DFT results

crystal & symmetry & functional & result \\
\hline
PmSm$_{4}$N$_{5}$ & I4 & r2SCAN & minimum samarium–nitrogen bond distance d$_{min}$ 2.50 angstrom; minimum promethium–nitrogen bond distance d$_{min}$ 2.51 angstrom \\
YMgCrS$_{4}$ & Imma & r2SCAN & minimum magnesium–sulfur bond distance d$_{min}$ 2.42 angstrom; minimum chromium–sulfur bond distance d$_{min}$ 2.45 angstrom; minimum yttrium–sulfur bond distance d$_{min}$ 2.68 angstrom \\
NiPdPt$_{2}$ & R3m & r2SCAN & minimum nickel–platinum bond distance d$_{min}$ 2.59 angstrom; Pd–Pd nearest-neighbor distance 2.73 angstrom \\
K$_{2}$NpTaO$_{6}$ & Fm$\bar{3}$m & r2SCAN & minimum tantalum–oxygen bond distance d$_{min}$ 1.99 angstrom; minimum neptunium–oxygen bond distance d$_{min}$ 2.14 angstrom; minimum potassium–oxygen bond distance d$_{min}$ 2.93 angstrom \\
AgZr$_{2}$TeO$_{8}$ & C2/m & r2SCAN & minimum tellurium–oxygen bond distance d$_{min}$ 1.90 angstrom; minimum zirconium–oxygen bond distance d$_{min}$ 2.05 angstrom; minimum silver–oxygen bond distance d$_{min}$ 2.09 angstrom \\
Ba$_{2}$CaAg$_{2}$S$_{4}$ & C2/m & r2SCAN+rVV10 & minimum silver–sulfur bond distance d$_{min}$ 2.53 angstrom; minimum calcium–sulfur bond distance d$_{min}$ 2.85 angstrom; minimum barium–sulfur bond distance d$_{min}$ 3.17 angstrom \\
BaSrInSn & Amm2 & r2SCAN & minimum indium–tin bond distance d$_{min}$ 2.98 angstrom; minimum strontium–tin bond distance d$_{min}$ 3.55 angstrom; minimum barium–indium bond distance d$_{min}$ 3.60 angstrom \\
TbCo9Si2 & I4_1/amd, no. 141 & r2SCAN & Co–Co nearest-neighbor distance 2.32 angstrom; minimum cobalt–silicon bond distance d$_{min}$ 2.35 angstrom; minimum terbium–cobalt bond distance d$_{min}$ 3.04 angstrom \\
AuSbTe$_{4}$ & C2/m & r2SCAN+rVV10 & minimum gold–tellurium bond distance d$_{min}$ 2.69 angstrom; minimum antimony–tellurium bond distance d$_{min}$ 2.99 angstrom \\
Ho$_{2}$LuN$_{3}$ & P$\bar{3}$m1 & r2SCAN & minimum lutetium–nitrogen bond distance d$_{min}$ 2.39 angstrom; minimum holmium–nitrogen bond distance d$_{min}$ 2.42 angstrom \\
RbMgSbS$_{3}$ & P2$_{1}$/m & r2SCAN+rVV10 & minimum magnesium–sulfur bond distance d$_{min}$ 2.42 angstrom; minimum antimony–sulfur bond distance d$_{min}$ 2.44 angstrom; minimum rubidium–sulfur bond distance d$_{min}$ 3.33 angstrom \\
Tl3Mn2SnBr9 & P-3m1 & r2SCAN+U+rVV10 & minimum manganese–bromine bond distance d$_{min}$ 2.60 angstrom; minimum tin–bromine bond distance d$_{min}$ 2.88 angstrom; minimum thallium–bromine bond distance d$_{min}$ 3.44 angstrom \\
Rb$_{2}$BeF$_{4}$ & Pnma & r2SCAN & minimum beryllium–fluorine bond distance d$_{min}$ 1.55 angstrom; minimum rubidium–fluorine bond distance d$_{min}$ 2.78 angstrom \\
Li$_{3}$PaU$_{3}$S$_{8}$ & R$\bar{3}$m & r2SCAN & minimum protactinium–sulfur bond distance d$_{min}$ 2.73 angstrom; minimum lithium–sulfur bond distance d$_{min}$ 2.76 angstrom; minimum uranium–sulfur bond distance d$_{min}$ 2.81 angstrom \\
Y6Ni2Bi & Immm & r2SCAN & Ni–Ni nearest-neighbor distance 2.55 angstrom; minimum yttrium–nickel bond distance d$_{min}$ 2.71 angstrom; minimum yttrium–bismuth bond distance d$_{min}$ 3.10 angstrom \\
Co$_{2}$Ga$_{2}$Ge & P$\bar{3}$m1 & r2SCAN & minimum cobalt–germanium bond distance d$_{min}$ 2.38 angstrom; minimum cobalt–gallium bond distance d$_{min}$ 2.44 angstrom \\
CoRh$_{6}$Ga$_{5}$ & Immm & r2SCAN & minimum rhodium–gallium bond distance d$_{min}$ 2.54 angstrom; minimum cobalt–rhodium bond distance d$_{min}$ 2.61 angstrom \\
Zr6CoSe2 & P-62m & r2SCAN & minimum zirconium–cobalt bond distance d$_{min}$ 2.56 angstrom; minimum zirconium–selenium bond distance d$_{min}$ 2.88 angstrom \\
Ti3Ir2PdGaAl2 & Amm2 & r2SCAN & minimum palladium–aluminum bond distance d$_{min}$ 2.52 angstrom; minimum palladium–gallium bond distance d$_{min}$ 2.55 angstrom; minimum iridium–aluminum bond distance d$_{min}$ 2.61 angstrom; minimum titanium–iridium bond distance d$_{min}$ 2.67 angstrom \\
Ta$_{5}$Fe & P4/mmm & r2SCAN & minimum tantalum–iron bond distance d$_{min}$ 2.71 angstrom; Ta–Ta nearest-neighbor distance 2.83 angstrom \\
Mg$_{5}$Pd$_{6}$Zn & Immm & r2SCAN & minimum palladium–zinc bond distance d$_{min}$ 2.66 angstrom; minimum magnesium–palladium bond distance d$_{min}$ 2.70 angstrom \\
Sr$_{3}$Pd$_{4}$As$_{4}$ & Pmmm & r2SCAN & minimum palladium–arsenic bond distance d$_{min}$ 2.45 angstrom; minimum strontium–palladium bond distance d$_{min}$ 3.24 angstrom; minimum strontium–arsenic bond distance d$_{min}$ 3.26 angstrom \\
GeF$_{4}$ & I$\bar{4}$3m & r2SCAN+rVV10 & minimum germanium–fluorine bond distance d$_{min}$ 1.69 angstrom \\
LiPuO$_{4}$ & P2$_{1}$/c & r2SCAN & minimum plutonium–oxygen bond distance d$_{min}$ 1.81 angstrom; minimum lithium–oxygen bond distance d$_{min}$ 2.01 angstrom \\